Calculated properties

When a C atom (bonded to H, 2 C and Mo; C-C 1.40 to 1.42 Å, C-Mo 2.35 Å; one of 6 alike) of intact adsorbed Mo(C6H6)2 on bare (0001)-oriented cobalt surface (1.19 nm⁻² coverage) is calculated with r2SCAN ΔSCF on r2SCAN+rVV10 geometries (remark: not checked against measurements; partly dissociated, with a bond stretched by over 18%), the core-level C 1s binding-energy shift (relative to C bonded to H, 2 C and Mo in gaseous Mo(C6H6)2, after adding the adsorbate-free surface's work function) is -0.23 eV, the initial-state part of the C 1s shift (relative to C bonded to H, 2 C and Mo in gaseous Mo(C6H6)2, after adding the adsorbate-free surface's work function) is 2.18 eV and the final-state (screening) part of the C 1s shift (relative to C bonded to H, 2 C and Mo in gaseous Mo(C6H6)2, after adding the adsorbate-free surface's work function) is -2.41 eV.
We ran PBEsol ΔSCF on r2SCAN+rVV10 geometries on a C atom (in C2H3O2; bonded to 3 H and C) of reacted acetic acid (split into C2H3O2 (on Ti) and H (on O)) on clean (110) face of TiO$_2$ in the rutile structure (0.87 nm⁻² coverage) (remark: not checked against measurements; other products may be lower) and found that its C 1s CLS vs. the C site with 3 H and one C as bonded neighbors in gas-phase AcOH is -0.41 eV.
We ran r2SCAN ΔSCF on r2SCAN+rVV10 geometries on a C atom (bonded to 3 H and Al; one of 2 alike) of intact adsorbed AlMe3 on bare Ge(100) slab with p(2×2) dimer buckling (0.78 nm⁻² coverage) (remark: not checked against measurements; at best metastable, as a reacted form is lower) and found that its chemical shift of the carbon 1s binding energy relative to carbon bound to 3 H and Al in vapour-phase trimethylaluminium is -1.17 eV, its initial-state contribution to the C 1s core-level shift relative to C bonded to 3 H and Al in gas-phase AlMe3 is 0.92 eV and its screening (final-state) component of the C 1s XPS shift relative to C bonded to 3 H and Al in free Al(CH3)3 molecules is -2.09 eV.
When a C atom (bonded to H, 2 C and Hf, and to Ru of the surface) of intact adsorbed HfCp2Cl2 on bare Ru(0001) (coverage 0.99 per nm²) is calculated with RPBE ΔSCF on r2SCAN+rVV10 geometries (remark: not checked against measurements; partly dissociated, with a bond stretched by over 18%), the core-level C 1s binding-energy shift (relative to C bonded to H, 2 C and Hf in gaseous HfCp2Cl2, after adding the adsorbate-free surface's work function) is -1.19 eV.
When a C atom (bonded to 3 H and C; one of 8 alike) of intact adsorbed Hf(OiPr)4 on amorphous Al$_2$O$_3$ surface with OH at an areal density of 7.2 nm⁻² (0.45 nm⁻² coverage) is calculated with PBEsol ΔSCF on r2SCAN+rVV10 geometries (remark: not checked against measurements; one small patch, and a learned potential made the glass; the surface is metastable, as it has a lower form), the core-level C 1s binding-energy shift (relative to C bonded to 3 H and C in gaseous Hf(OiPr)4) is -0.78 eV.
When a C atom (in C2H3O2; bonded to 2 O and C, and to C of the surface) of reacted acetic acid (split into C2H3O2 (on C and Si) and H (on C)) on bare 4H-SiC(11$\bar{2}$0) (0.93 nm⁻² coverage) is calculated with r2SCAN ΔSCF on r2SCAN+rVV10 geometries (remark: not checked against measurements; other products may be lower), the C 1s CLS vs. the C site with 2 O and one C as bonded neighbors in gas-phase AcOH is -1.85 eV, the initial-state C 1s binding energy shift with respect to C bound to 2 O and another C in gaseous AcOH is 0.99 eV and the ΔBE_final-state(C 1s) vs. C bonded to 2 O and C in AcOH(g) is -2.84 eV.
We ran HSE06 ΔSCF on r2SCAN+rVV10 geometries on a C atom (in C4H12HfN2; bonded to 3 H and N; one of 4 alike) of the adsorbed product of the step O-H* + O-Hf(NMe2)3* → (O)2Hf(NMe2)2* + HNMe2 (earlier: Hf(NMe2)4 binds at O-H and loses NMe2 as HNMe2) on hydroxylated monoclinic HfO2(-111), with 2.3 terminal OH and 2.3 bridging OH per nm² (coverage 0.76 per nm²) (remark: not checked against measurements; the product may have lower forms) and found that its carbon 1s core-electron binding-energy shift relative to C bonded to 3 H and N in gaseous Hf(NMe2)4, averaged over 8 such atoms is -0.46 eV.
We ran PBEsol ΔSCF on r2SCAN+rVV10 geometries on a C atom (in a molecule with no bond to the surface; bonded to 3 H and O; C-O 1.39 Å; one of 3 alike) of intact adsorbed Hf(OMe)4 on α-cristobalite SiO$_2$(101) slab terminated by 2.4 Me3SiO and 2.4 OH groups per nm² of surface (0.61 nm⁻² coverage) (remark: not checked against measurements; one of several forms of this termination) and found that its C 1s BE shift referenced to C with 3 H and one O as bonded neighbours in Hf(OMe)4 vapour is -0.49 eV.
We ran PBEsol ΔSCF on r2SCAN+rVV10 geometries on a C atom (bonded to 2 H, and to 3 Mo of the surface) of intact adsorbed CH2 on bare Mo(110) (coverage 0.89 per nm²) (remark: not checked against measurements) and found that its C 1s BE shift from C with 4 bonded H neighbors in CH$_4$ vapor (WF of the adsorbate-free surface added) is -2.51 eV.
When a C atom (in C5HF6O2, which has no bond to the surface; bonded to H and 2 C) of reacted hexafluoroacetylacetone (enol) (split into C5HF6O2 (with no bond to the surface) and H (on N)) on GaN(0001) with its top Ga layer fully capped by NH$_2$ and NH$_3$ in a 3:1 ratio (0.95 nm⁻² coverage) is calculated with PBEsol ΔSCF on r2SCAN+rVV10 geometries (remark: not checked against measurements; the slab has an unscreened polarization field; other products may be lower), the ΔE$_B$(C 1s) relative to C bound to H and 2 C in gaseous H(hfac) is -3.39 eV.
We ran PBEsol ΔSCF on r2SCAN+rVV10 geometries on a C atom (in C6H18N3Sn; bonded to 3 H and N; one of 6 alike) of reacted Sn(NMe2)4 (split into C6H18N3Sn (on Ge and Si) and C2H6N (on Si)) on buckled-dimer Si$_{0.5}$Ge$_{0.5}$(100)p(2×2) surface without adsorbates (0.82 nm⁻² coverage) (remark: not checked against measurements; one random arrangement of the alloy; other products may be lower) and found that its XPS chemical shift of C 1s relative to carbon bonded to 3 H and N in gaseous tetrakis(dimethylamino)tin is -0.63 eV.
We ran RPBE ΔSCF on r2SCAN+rVV10 geometries on a C atom (in C10H10Co2O4; bonded to O and Co, and to Rh of the surface) of reacted dicobalt hexacarbonyl tert-butylacetylene (split into C10H10Co2O4 (on Rh) and 2 × CO (on Rh)) on bare Rh(111) (coverage 1.01 per nm²) (remark: not checked against measurements; other products may be lower) and found that its core-level C 1s binding-energy shift (relative to C bonded to O and Co in gaseous CCTBA, a mean over 6 such atoms, after adding the adsorbate-free surface's work function) is -2.59 eV.
We ran HSE06 ΔSCF on a C atom (bonded to 1 H at 1.09 Å and 3 Si at 1.88 Å; bonded to the added H; 4.0 Å into the 4H-SiC from the interface) at interstitial H (charge +1; 2.9 Å into the 4H-SiC from the interface) in a stack of SiO2 on 4H-SiC(1-100) (remark: atoms' shifts narrowly missed their lab check; one small model of the interface) and found that its C 1s core-level shift relative to the mean binding energy inside defect-free 4H-SiC is 0.98 eV.
When a C atom (bonded to 3 H and C; one of 4 alike) of intact adsorbed Si(OEt)4 on clean monoclinic ZrO$_2$($\bar{1}$11) surface (0.75 nm⁻² coverage) is calculated with PBEsol ΔSCF on r2SCAN+rVV10 geometries (remark: not checked against measurements), the C 1s BE shift relative to C bonded to 3 H and C in isolated gas-phase Si(OEt)4 is -0.23 eV.
We ran RPBE ΔSCF on r2SCAN+rVV10 geometries on a C atom (bonded to 3 H and N; one of 4 alike) of intact adsorbed W(NtBu)2(NMe2)2 on bare (111)-oriented copper surface (0.67 nm⁻² coverage) (remark: not checked against measurements) and found that its core-level C 1s binding-energy shift (relative to C bonded to 3 H and N in gaseous W(NtBu)2(NMe2)2, after adding the adsorbate-free surface's work function) is -0.70 eV.
When a C atom (bonded to 3 H and C; C-C 1.53 Å; one of 3 alike) of intact adsorbed SiH3(NiPr2) on bare AlN(10$\bar{1}$0) surface (1.08 nm⁻² coverage) is calculated with r2SCAN ΔSCF on r2SCAN+rVV10 geometries (remark: not checked against measurements; at best metastable, as a reacted form is lower), the C 1s CLS vs. the C site with 3 H and one C as bonded neighbors in gas-phase SiH$_3$(NiPr$_2$) is 0.38 eV, the initial-state C 1s binding energy shift with respect to C bound to 3 H and another C in gaseous SiH$_3$(NiPr$_2$) is 1.49 eV and the ΔBE_final-state(C 1s) vs. C bonded to 3 H and C in SiH$_3$(NiPr$_2$)(g) is -1.11 eV.
We ran r2SCAN ΔSCF on r2SCAN+rVV10 geometries on a C atom (bonded to 3 H and Si; one of 3 alike) of intact adsorbed SiMe3(OMe) on bare RuAl(110) surface (1.00 nm⁻² coverage) (remark: not checked against measurements; at best metastable, as a reacted form is lower; the hole is probably overscreened in this small cell; a charge-transfer final state, so the main line may lie higher) and found that its core-level C 1s binding-energy shift (relative to C bonded to 3 H and Si in gaseous SiMe3(OMe), after adding the adsorbate-free surface's work function) is 0.24 eV.
When a C atom (bonded to 3 H and In; C-In 2.21 Å; one of 2 alike) of intact adsorbed InMe3 on β-Si$_3$N$_4$(10$\bar{1}$0) surface with 4.5 NH$_2$ and 4.5 NH groups per nm² (0.76 nm⁻² coverage) is calculated with r2SCAN ΔSCF on r2SCAN+rVV10 geometries (remark: not checked against measurements), the C 1s core-level shift relative to C bonded to 3 H and In in gas-phase InMe3 is -1.70 eV, the initial-state term of the C 1s BE shift, ref. C bonded to 3 H and In in gaseous InMe3 is -0.62 eV and the ΔE$_{FS}$(C 1s) relative to C bonded to 3 H and In in gaseous InMe3 is -1.08 eV.
We ran r2SCAN ΔSCF on r2SCAN+rVV10 geometries on a C atom (bonded to O and 2 C, and to N of the surface) of intact adsorbed hexafluoroacetylacetone (enol) on amorphous Si2N2O with 1.7 NH2, 3.4 OH and 3.4 NH per nm² (coverage 0.85 per nm²) (remark: not checked against measurements; one small patch, and a learned potential made the glass; the surface is metastable, as it has a lower form; at best metastable, as a reacted form is lower) and found that its C 1s core-level shift (CLS) with respect to the C atom of the free Hhfac molecule that is bonded to O and 2 C and lies 1.31, 1.36 and 1.52 Å from its heavy neighbours is -0.77 eV, its initial-state part of the C 1s shift (relative to C bonded to O and 2 C in gaseous Hhfac, 1.31, 1.36 and 1.52 Å from its heavy neighbours) is 0.03 eV and its final-state (screening) part of the C 1s shift (relative to C bonded to O and 2 C in gaseous Hhfac, 1.31, 1.36 and 1.52 Å from its heavy neighbours) is -0.80 eV.
We ran CCSD(T) with a fixed core hole on r2SCAN+rVV10 geometries on a C atom (bonded to H and 3 F) of gaseous trifluoromethane (CHF3) (isolated molecule) and found that its shift in C 1s core ionisation energy relative to carbon attached to 4 H in CH$_4$ gas is 8.36 eV.
When a C atom (in C4H12NSi; bonded to 3 H and N; one of 2 alike) of reacted SiMe3(NMe2) (split into C4H12NSi (on C) and CH3 (on C)) on unpassivated diamond (100) 2×1 with symmetric dimers (0.99 nm⁻² coverage) is calculated with PBEsol ΔSCF on r2SCAN+rVV10 geometries (remark: not checked against measurements; other products may be lower), the ΔE$_B$(C 1s) relative to C bound to one N and 3 H in gaseous (CH3)3SiN(CH3)2 is -0.17 eV.
We ran r2SCAN ΔSCF on r2SCAN+rVV10 geometries on a C atom (in CH3AlCl; bonded to 3 H and Al) of the adsorbed product of the step O-H* + AlMe2Cl → O-AlMeCl* + CH4 on amorphous Ta$_2$O$_5$ surface with OH at an areal density of 4.7 nm⁻² (0.79 nm⁻² coverage) (remark: not checked against measurements; one small patch, and a learned potential made the glass; the surface is metastable, as it has a lower form; the product may have lower forms) and found that its C 1s binding energy shift relative to C bonded to 3 H and Al in gas-phase AlMe2Cl is -2.34 eV, its ΔE$_i$ of the C 1s level w.r.t. C bonded to 3 H and Al in gaseous AlMe2Cl is -1.47 eV and its final-state relaxation contribution to the C 1s BE shift with respect to the C atom bonded to 3 H and Al in the gas-phase dimethylaluminum chloride molecule is -0.87 eV.
We ran PBEsol ΔSCF on r2SCAN+rVV10 geometries on a C atom (bonded to O and Cr, and to Si and Ni of the surface) of intact adsorbed Cr(CO)6 on bare Pnma-NiSi(010) (shortest cell edge along b) (0.89 nm⁻² coverage) (remark: not checked against measurements; the thin slab distorts; the surface is metastable, as it has a lower form; at best metastable, as a reacted form is lower) and found that its C 1s BE shift (adsorbate-free surface WF added, ref. C bound to O and Cr in Cr(CO)$_6$ gas) is -4.19 eV.
We ran HSE06 ΔSCF on r2SCAN geometries on a complex of a carbon-for-boron substitution and a magnesium-for-boron substitution in h-BN [P6$_3$/mmc] (at the measured lattice, charge 0, atom: C with 3 N at 1.30 to 1.41 Å, part of the defect) (remark: such values missed their lab check) and found that its C 1s core-level binding energy shift relative to substitutional C on the N site in charge state -1 is 8.87 eV.